[HISS + one-dimensional multiphonon theory with HSE06 coupling] diamond cubic silicon in Fd3̄m, #227, germanium interstitial, M_tot = 0 μ_B at q = +2, M_tot = 1 μ_B at q = +1 (remark: one charge is never the lowest (negative U); from an extrapolated curve; near or past the s-wave limit, so it only shows fast capture; such values missed their lab check badly, and real capture can be far faster): direct non-radiative multiphonon capture cross-section for electrons at 300 K, defect initially in charge state +2 = 6e-14 cm²
[DD-PBE0] one Cl atom replacing one O atom in a-InGaZnO₄ cooled at a rate of 3 K ps⁻¹, n-type limit (EF at the CBM), chemical potentials set by ½Cl₂ and ½O₂, original first shell of the O site: Ga at 1.84 Å, In at 2.06 and 2.12 Å (remark: a learned potential made the glass; not checked against measurements; one site in one model): E_form, charge state +1 = 2.75 eV